According to DD-RSH-CAM, Re_Mg in cubic MgSe₈Zn₇ (F4̄3m) (alloy with ordered site occupancies) has a nearest-neighbour Re–Se distance, charge state 0 of 2.58 Å and an off-center displacement of Re (charge state 0) of 0.01 Å.